Calculated properties

| compound | case | functional | remark | ⁶⁷Zn C_Q [MHz] | quadrupolar asymmetry |
|---|---|---|---|---|---|
| a-InGaZnO₄ at a low density of 4.75 g/cm³ | Zn atom (with a share of the trapped electrons; neighbours O at 1.93, 2.00 and 2.00 Å; nearest metal In at 2.49 Å; 2.43 Å from the defect) at interstitial H (charge -1; as a hydroxyl; nearest metals Zn at 2.4 Å, In at 2.7 Å, In at 2.8 Å, Zn at 2.9 Å and In at 2.9 Å) | HSE06 on r2SCAN geometries | such values missed their lab check; a learned potential made the glass; metals trap two of the electrons, and in HSE06 such forms are almost never as stable as charge +1; includes a lasting rearrangement of the glass | -17.4 | 0.37 |